DFT results

BaRhCu2, slab cut parallel to the (11-20) plane, about 8 Å thick (on the ordered crystal's own axes), with Ag for the outermost Cu
functional: r2SCAN
work function: 3.5 eV

TiNi2Cu in P4/mmm, no. 123, (110)-oriented surface, 10.7 Å film
functional: r²SCAN+rVV10
work function: 4.7 eV

Zr2TaFe in P4mm, (110) surface, 6.6 Å film
functional: r2SCAN
work function: 4.0 eV

Mo2CoNi in I4/mmm, no. 139, (100)-oriented surface, 5.5 Å film
functional: SCAN+rVV10
remark: doubtful
work function: 4.4 eV

Ba3Ga2 in C2/c, no. 15, (110)-oriented surface, 12.3 Å film
functional: optPBE-vdW
work function: 2.6 eV

ScGe3 in Cmcm, no. 63, (001)-oriented surface, 9.5 Å film
functional: TASK
work function: 4.1 eV

Ti5In4, slab cut parallel to the (110) plane, about 7 Å thick, with Pb for the outermost In
functional: HSE06
work function: 4.3 eV

La2Pd2In in P4/mbm, no. 127, (100)-oriented surface, 3.9 Å film
functional: HSE06
work function: 2.6 eV

MnPdP in P4/nmm, no. 129, (100)-oriented surface, 9.1 Å film
functional: r2SCAN
work function: 4.4 eV

NbGe in P213, (001) surface, 15.3 Å film
functional: HSE06
work function: 4.1 eV

BaIrIn2 in Cmcm, no. 63, (110)-oriented surface, 12.3 Å film
functional: HSEsol+SOC
work function: 4.0 eV

MgRh2 in P63/mmc, no. 194, (10-10)-oriented surface, 13.2 Å film
functional: r2SCAN
work function: 4.0 eV

PdAuIn4 in P4/mmm, no. 123, (101)-oriented surface, 3.7 Å film
functional: vdW-DF3-opt2
work function: 4.2 eV

YMnGe, slab cut parallel to the (001) plane, about 14 Å thick (on the ordered crystal's own axes)
functional: r2SCAN
remark: doubtful
work function: 2.7 eV

ScPd4Ga2Al in R-3m, no. 166, (10-10)-oriented surface, 5.1 Å film
functional: PBEsol
work function: 4.2 eV

Cs2BiF6 in Fm-3m, (111) surface, 16.1 Å film
functional: LDA
work function: 6.0 eV

Sc3S2 in R-3c, no. 167, (0001)-oriented surface, 11.7 Å film
functional: HSE06
work function: 4.1 eV

Sc2InS in R3m, no. 160, (11-20)-oriented surface, 8.8 Å film
functional: PBEsol
work function: 3.0 eV

SrMgPdGe2 in I-4m2, no. 119, (100)-oriented surface, 8.6 Å film
functional: PBEsol
work function: 3.5 eV

MgLaRhGe2 in I-4m2, no. 119, (100)-oriented surface, 8.3 Å film
functional: r²SCAN+SOC
work function: 3.3 eV

CaMg2Cu4, (100) film, about 13 Å thick (on the ordered crystal's own axes)
functional: r2SCAN
work function: 4.0 eV

Hf3SiC in Cmcm, no. 63, (110)-oriented surface, 13.0 Å film
functional: BEEF-vdW
work function: 3.8 eV

La6Sn3O2 in I4/mmm, no. 139, (101)-oriented surface, 9.5 Å film
functional: PBEsol
work function: 2.2 eV

Ti4CuBi2 in I4/mcm, (101) surface, 8.7 Å film
functional: r2SCAN
work function: 3.8 eV